monoclinic HfO2 (P21/c), Al on Hf's site next to Sr on Hf's site; PBE0 (remark: the host may rearrange around Al_Hf–Sr_Hf(-1); the host may rearrange around Sr_Hf(0)); E_bind (positive means attraction) for (Al_Hf–Sr_Hf)′ from Al_Hf′ + Sr_Hf× 1.80 eV
zinc-blende Si₀.₅Ge₀.₅, B_Si-Oᵢ complex, chemically ordered alloy; HSE06 (remark: B_Si(-1) can rearrange into a lower defect); E_bind (positive means attraction) for (B_Si–Oᵢ)′ from B_Si′ + Oᵢ× 0.22 eV
monoclinic ZnGaInO₄ (P2/m), Mg_Zn-Sn_Ga complex, chemically ordered alloy; r2SCAN; E_bind (positive means attraction) for (Mg_Zn–Sn_Ga)• from Mg_Zn× + Sn_Ga• -0.01 eV
HfZrO4 (Pc), Al on Hf's site next to F on O's site, an ordered alloy; HSE06; E_bind (positive means attraction) for EF = Ev + Eg/2 0.58 eV; E_bind (positive means attraction) for n-type limit, EF = Ec 0.33 eV; E_bind (positive means attraction) for neutral defects 4.80 eV
quartz (SiO₂) (P3₂21), S_O-Vac_O complex; HSE06; E_bind (positive means attraction) for (S_O–Vac_O)× from S_O× + Vac_O× 0.43 eV; E_bind (positive means attraction) for (S_O–Vac_O)′ from S_O× + Vac_O′ 0.63 eV
alpha-Al₂O₃, Cl_O-Zn_Al complex; HSE06 (remark: the host may rearrange around Cl_O(-1)); E_bind (positive means attraction) for n-type limit, EF = Ec 0.38 eV
β-Ga2O3 (C2/m), C on O's site next to Zr on Ga's site; PBE0; E_bind (positive means attraction) for (C_O–Zr_Ga)• from C_O× + Zr_Ga• -0.44 eV; E_bind (positive means attraction) for (C_O–Zr_Ga)′ from C_O′′ + Zr_Ga• 0.71 eV
4H-SiC (P63mc), F on C's site next to Ga on Si's site; r2SCAN; E_bind (positive means attraction) for (F_C–Ga_Si)•• from F_C••• + Ga_Si′ 2.27 eV; E_bind (positive means attraction) for (F_C–Ga_Si)× from F_C• + Ga_Si′ 1.33 eV